[r2SCAN meta-GGA] In (indium) [No. 139], body-centred tetragonal structure, in shear on (011) along [100], other stresses relaxed (remark: in r2SCAN the structure is unstable, or nearly so, even before it's strained): bond length d of the most stretched In–In pair at a shear strain of 7.4% = 3.570 Å